DFT results

- BiSn4TeSe2 (space group P2/m): r2SCAN+rVV10 optical reflectivity R at 450 nm 72 %, optical reflectivity R at 550 nm 71 %, optical reflectivity R at 633 nm 71 %, optical reflectivity R at 650 nm 71 %
- ZrSbH (space group P-6m2): DFT (r2SCAN) average atomic basin volume of zirconium from Bader analysis 14.1 Å3, average atomic basin volume of antimony from Bader analysis 28.4 Å3, average atomic basin volume of hydrogen from Bader analysis 6.7 Å3